| formula | case | method | remark | activation barrier relative to an intermediate [eV] | activation energy of the reverse reaction [eV] | energetic span of the reaction path (largest rise from any state to a later one) [eV] |
|---|---|---|---|---|---|---|
| clean Ge(001)-(2×1) | reaction In (second layer) + Ge (top layer) → In (top layer) + Ge (second layer) (direct exchange between the top two layers; the two bonded atoms swap places directly, with no adatom or vacancy to help), 2.56 nm² slab cell | RPBE//r²SCAN+rVV10 | not checked against measurements | 0.39 | 0.86 | 0.46 |